Calculations on gaseous ScCp2H⁻ (doublet, anion of: bis(cyclopentadienyl)hydridoscandium) with ωB97X-D3(BJ) yield a shortest distance from the central scandium atom to a ligand carbon atom of 2.487 angstrom, a longest center-to-ligand Sc–C distance of 2.548 angstrom, a r(Sc-H) (center to ligand) of 1.960 angstrom, a Cg–Sc–Cg angle (Cg = Cp ring centroid) of 137 degrees, a Cp-Sc-H angle (min.) of 111 degrees and a largest cyclopentadienyl–Sc–H angle of 112 degrees.